Computed values

| Compound | Space group | Method | Remark | Energy per atom referenced to the Fmmm atomic arrangement [meV/atom] |
|---|---|---|---|---|
| AgCu$_{3}$O$_{4}$ | P2 | vdW-DF3-opt1 | doubtful: it includes the strain energy of another functional's geometry | 20.21 |
| PdV$_{2}$ | Cmcm | WC | doubtful: it includes the strain energy of another functional's geometry | 29.44 |
| Ti3NbMn4 | Pmmm | PET-OMat-S (machine-learned potential) | - | 5.271 |
| K$_{2}$TeI$_{2}$Br$_{2}$ | Pmmn | r2SCAN meta-GGA | - | 5.999 |
| Pt$_{6}$GeSi$_{2}$ | Cmmm | AM05 | doubtful: it includes the strain energy of another functional's geometry | -5.455 |
| GaZnAu$_{6}$ | Cmmm | vdW-DF3-opt2 | doubtful: it includes the strain energy of another functional's geometry | -0.583 |
| Ca$_{2}$Cs$_{2}$H$_{2}$Cl$_{3}$F | C2/m | HSE06 hybrid DFT | - | -2.448 |
| W2Ru2Cu3Ni | Cm | r²SCAN-L | doubtful: it includes the strain energy of another functional's geometry | -2.669 |
| Li3NpS4 | Pmmm | HSE06 hybrid DFT | doubtful: it includes the strain energy of another functional's geometry | 115.9 |